When a MoF5 surface species on tetragonal MoSi2(110) with Mo and Si in the outermost layer is calculated with r²SCAN+rVV10//rev-vdW-DF2 (remark: the same calculation in rev-vdW-DF2 missed its lab check on binding energies), the harmonic free energy of adsorption at 10 Pa and 200 °C is -2.21 eV, the harmonic free energy of adsorption at 10 Pa and 300 °C is -1.91 eV and the harmonic free energy of adsorption at 10 Pa and 400 °C is -1.62 eV.

We ran rev-vdW-DF2 on the reaction Mo(PhEt)2(g) + 16 O2(g) → Mo(s) + 16 CO2(g) + 10 H2(g) (PhEt: ethylbenzene) (remark: this method missed its lab check, putting depositions too far uphill) and found that its reaction energy from total electronic energies is -62.22 eV, its reaction free energy at 200 °C with each gas at 1 bar is -68.51 eV, its reaction free energy at 300 °C with each gas at 1 bar is -69.53 eV and its reaction free energy at 400 °C with each gas at 1 bar is -70.59 eV.

When the O self-interstitial (O_i) in alpha-Al2O3 (charge -2, C2 symmetry, local vibrational mode: the 2nd highest of 2, mostly of atoms other than the defect's O) is calculated with RPBE at r²SCAN's lattice (remark: its lab check passed, but had no case like this), the harmonic vibrational frequency (80-site supercell, single k-point) is 936 1/cm.

We ran B2GP-PLYP-D3(BJ)//ωB97X-D3(BJ) on the gas-phase dissociation InMe(dmae) → InMe + dmae (dmae: 2-dimethylaminoethoxo) (remark: not checked against measurements) and found that its D_0 is 2.50 eV.

We ran RPBE on an In-on-Si substitution (InSi) in MnP-type NiSi (Pnma, orthorhombic) (remark: not checked against measurements) and found that its trace of the relaxation volume tensor is 10.2 Å^3, its biaxial strain coefficient of the formation energy, (001) plane, tensile strain positive is -98 meV/% and its dE_f/dε (uniaxial stress ∥ [100], tensile ε > 0) is -50 meV/%.

When the fifth intermediate in the aqueous cleavage of the Si-N bond of Si(NHSiH3)2F-NHSiH3 (a cluster model of silicon nitride) by water (helped by H3PO4) (3 further explicit waters, etchant at 1 mol/L, associative path; at this point: adduct) is calculated with B3LYP-D4/C-PCM, the Si–N distance to the leaving group is 1.979 Å.

We ran PBEsol on TiO2 in the rutile structure with Ca on 1 of the Ti sites and 1 O site left vacant in 12 formula units (lowest arrangement found, stress-free, space group P1, the ideal rutile cell's axes a ≤ b) (remark: not checked against measurements; the rutile cell is partly reconstructed; the rutile cell can't hold a distortion that may lower it; functionals disagree on whether it's polar; undoped rutile TiO2 comes out much too soft; includes local shifts around the defects) and found that its polar displacement parallel to a averaged over titanium sites is 0.008 Å, its site-averaged Ti polar displacement δb is 0.001 Å and its average polar displacement of Ti along c is 0.087 Å.

We ran a collision-limit estimate on ωB97M-V//PBE0-D3(BJ) with Lindemann falloff on the gas-phase reaction WOF2 → WOF + F (remark: not checked against measurements; the products need a change of spin) and found that its log10 of the upper-bound first-order rate constant (s⁻¹) at 300 °C under 100 Pa of N2 is -39.3.

We ran PBE0-D3(BJ)//ωB97X-D3(BJ) on the gas-phase dissociative electron attachment e⁻ + AlMeI2 → AlI2 + CH3⁻ (remark: not checked against measurements) and found that its reaction threshold energy from thermochemistry at 0 K is 3.34 eV.

We ran rev-vdW-DF2 on the band of the antisymmetric Si-H stretch of SiH2 bonded to I and O (one mode per cell) at the reacting site before the step O-SiH2I* + H2O → O-SiH2(OH)* + HI (earlier: SiH2I2 binds at O-H and loses I as HI) on α-cristobalite SiO2(101) surface with 4.9 single silanol groups per nm² (1.6 nm² cell) (remark: not checked against measurements) and found that its infrared intensity per cell for polarization perpendicular to the surface is 10 km/mol.

We ran r²SCAN molecular dynamics on one impact of a neutral 5 eV H atom on clean Si(100)-p(2×2) with buckled dimers (incident along the normal, aimed at a point 0.1 Å from the highest Si atom, on a line that passes 0.10 Å from Si at the top and 1.82 Å from Si 1.4 Å below the top, slab at 0 K) (remark: one trajectory, not a mean) and found that its residual kinetic energy of the retained atoms when the run ends at 76 fs is 0.55 eV, its increase in potential energy at the end of the 76 fs run is 0.43 eV and its energy dissipated by the damping representing the surrounding solid by the end of the 76 fs run is 0.00 eV.

We ran PBE0-D3(BJ)/SMD//B3LYP-D4 with 12 explicit outer waters on the aqueous-phase complex formation equilibrium [Ru(H2O)6]³⁺ + CH3S⁻ ⇄ [Ru(CH3S)(H2O)5]²⁺ + H2O (ligand, in any protonation state: methanethiolate) (remark: the same calculation in ωB97M-V/SMD missed its lab check; the method's mean absolute error on like measurements is 2.2 log units; a structure keeps a stray imaginary mode) and found that its base-10 logarithm of the binding constant K at 25 °C is 18.3.

We ran r²SCAN + T-matrix and Boltzmann transport on Sc on Ga's site in wurtzite GaN (P63mc) (neutral, 1e20 defects/cm³) (remark: this method missed its lab check) and found that its average inverse phonon lifetime due to defects at 1 THz is 0.069 ns⁻¹, its average inverse phonon lifetime due to defects at 1.5 THz is 0.34 ns⁻¹, its average inverse phonon lifetime due to defects at 2 THz is 1.1 ns⁻¹, its average inverse phonon lifetime due to defects at 3 THz is 5.3 ns⁻¹, its average inverse phonon lifetime due to defects at 4 THz is 18 ns⁻¹ and its average inverse phonon lifetime due to defects at 6 THz is 11 ns⁻¹.

We ran r2SCAN on an In atom (neighbours O at 2.03, 2.09, 2.20, 2.24 and 2.34 Å; nearest metal Zn at 2.88 Å; 2.65 Å from the defect) at interstitial H (charge +1; as a hydroxyl; nearest metals Zn at 2.5 Å, Zn at 2.6 Å, In at 2.7 Å, Zn at 2.9 Å and Zn at 3.0 Å) in melt-quenched amorphous InGaZnO4 (quench rate 3 K/ps) (remark: such values missed their lab check, which had only other elements; a learned potential made the glass) and found that its QCC C_Q for In-115 is -320 MHz and its quadrupole asymmetry parameter η is 0.19.

We ran HSE06 on a Ni interstitial (Ni_i) in 4H-CSi (P63mc, hexagonal) (in the lowest form on its migration path) (remark: not checked against measurements) and found that its Ω_rel at q = 0 is 8.4 Å^3.

We ran r2SCAN on wurtzite Al0.75Sc0.25N with La on 8.33% of the cation sites ((0001) film at -1% biaxial strain, one quasi-random Al32Sc12La4N48 cell, single domain) (remark: not checked against measurements) and found that its stiffness matrix element C11 is 279 GPa, its stiffness matrix element C12 is 147 GPa, its stiffness matrix element C13 is 117 GPa, its stiffness matrix element C33 is 247 GPa and its stiffness matrix element C44 is 77 GPa.